Calculated properties

1. SnGeO4, (010) film, about 7 Å thick (on the ordered crystal's own axes), with S for the outermost O: GGA-PBEsol mean density of states in a window of roughly ±0.2 eV centred on E_F 0.067 states/eV per atom
2. ZrTiN2 (Pmmn): GGA-PBEsol mean density of states in a window of roughly ±0.2 eV centred on E_F 0.379 states/eV per atom
3. TaW2, (001)-oriented film, slab thickness ca. 14 Å, Miller indices {110} referred to the underlying cubic lattice: GGA-PBEsol mean density of states in a window of roughly ±0.2 eV centred on E_F 0.607 states/eV per atom
4. In (Fm-3m), (001) surface, 16.8 Å film: PW91 (remark: doubtful) mean density of states in a window of roughly ±0.2 eV centred on E_F 0.559 states/eV per atom